Simulation summary

We ran r2SCAN on NbAl3 [I4/mmm] (D022 structure, in tension along [111], other stresses relaxed) (remark: past the first instability in r2SCAN) and found that its Nb-Al bond length (most elongated bond of this type) under a tensile strain of 30% is 3.568 Å.